First-principles data

Compound, Symmetry, Theory, Transverse sound velocity vt of the polycrystalline aggregate [km/s], Debye temperature derived from elastic moduli [K]
Mg3Co2Ga, P4/mmm, GGA-PBEsol, 2.717, 366.9
NaLiAg2HfS4, P-42m, MACE-MPA-0 (machine-learned potential), 1.973, 221.8
ordered Hf0.5Ti2.5In, Cmmm, PET-OMAD-S (machine-learned potential), 2.633, 333.1
Mg2TeSe, P-4m2, r²SCAN, 2.096, 226.1